When a disordered solid solution of Ti$_{0.75}$Fe$_{2.25}$AlC in Pm-3m, No. 221 is calculated with DFT (r2SCAN), the mixing energy is 33.1 meV/atom, the interaction parameter is 0.294 eV per shared site, the density is 5.55 g/cm³ and the volume above Vegard's law is 0.9 %.
We ran DFT (r2SCAN) on a disordered solid solution of Y$_{0.5}$Sn$_{0.5}$MgCu$_4$ in F-43m, No. 216 and found that its mixing energy is 20.1 meV/atom, its interaction parameter is 0.482 eV per shared site, its density is 7.12 g/cm³ and its volume above Vegard's law is 0.6 %.
When a disordered solid solution of V$_{0.75}$Ir$_{0.25}$O$_2$ in Pmma, No. 51 is calculated with r²SCAN+U (remark: The cell didn't keep the structure that is given, since the atoms of one kind of site moved 0.10 Å together, so its values are those of a distorted form), the mixing energy is 13.8 meV/atom, the interaction parameter is 0.221 eV per shared site, the net spin moment is 0.25 μB/atom, the density is 6.50 g/cm³ and the volume above Vegard's law is 0.3 %.
When a disordered solid solution of Ba$_3$V$_{0.5}$P$_{1.5}$O$_8$ in R-3m, No. 166 is calculated with DFT (r2SCAN), the mixing energy is 1.2 meV/atom, the interaction parameter is 0.040 eV per shared site, the density is 5.20 g/cm³ and the volume above Vegard's law is 0.0 %.
We ran DFT (r2SCAN) on a disordered solid solution of Ta$_{2.5}$Nb$_{2.5}$Si$_3$ in I4/mcm, No. 140 and found that its mixing energy is -1.6 meV/atom, its interaction parameter is -0.010 eV per shared site, its density is 10.01 g/cm³ and its volume above Vegard's law is 0.0 %.
When a random alloy of RuSi0.733Hf0.267 in Pm-3m is calculated with DFT (r2SCAN), the mixing energy is 5.6 meV/atom, the interaction parameter is 0.057 eV per shared site, the density is 10.38 g/cm³ and the volume above Vegard's law is 0.5 %.
When a random alloy of B0.933Pd0.067N in P63/mmc is calculated with r²SCAN+rVV10 (remark: The cell didn't keep the structure that is given, since its atoms moved up to 1.4 Å from their sites and it was strained by 8%, so its values are those of a distorted form), the mixing energy is 96.7 meV/atom, the interaction parameter is 3.108 eV per shared site, the net spin moment is 0.03 μB/atom, the density is 2.74 g/cm³ and the volume above Vegard's law is 4.0 %.
We ran r²SCAN+U on a disordered solid solution of V$_{0.5}$Mn$_{0.5}$O$_2$ in P4$_2$/mnm, No. 136 and found that its mixing energy is -9.5 meV/atom, its interaction parameter is -0.115 eV per shared site, its density is 4.93 g/cm³ and its volume above Vegard's law is 0.0 %.
When a disordered solid solution of Hf$_{0.733}$Ta$_{0.267}$C in Fm-3m, No. 225 is calculated with DFT (r2SCAN), the mixing energy is -31.5 meV/atom, the interaction parameter is -0.322 eV per shared site, the density is 13.16 g/cm³ and the volume above Vegard's law is -0.4 %.
We ran r²SCAN+U on a disordered solid solution of Ca$_{0.625}$La$_{0.375}$VO$_3$ in Pnma, No. 62 and found that its mixing energy is -8.8 meV/atom, its interaction parameter is -0.188 eV per shared site, its net spin moment is 0.00 μB/atom, its density is 5.18 g/cm³ and its volume above Vegard's law is 0.2 %.
We ran DFT (r2SCAN) on a disordered solid solution of Ni$_{0.25}$Pd$_{0.75}$Ge in Pnma, No. 62 and found that its mixing energy is 19.0 meV/atom, its interaction parameter is 0.202 eV per shared site, its density is 8.97 g/cm³ and its volume above Vegard's law is 0.5 %.